Computed values

Crystal & Symmetry & System & Theory & Remark & Result \\
\hline
V₈Au & I4/mmm & under uniaxial strain of -1% in the [001] direction & DFT-r2SCAN & - & V/N 13.6 A^3/atom \\
CsAcSe₂ & P6₃/mmc & - & SCAN+rVV10 & - & conduction-band effective mass 0.54 mₑ \\
CH₂ClI & Pna2₁ & under 4 GPa pressure & PET-MAD-S 1.6+D3(BJ) (machine-learned potential) & - & softest optical mode frequency at q = 0 (negative if unstable) 15.22 cm^-1 \\
Ba₂ScAl₃O₈ & P3 & - & revTPSS & doubtful: it includes the strain energy of another functional's geometry & ΔEf -3.08 eV/atom \\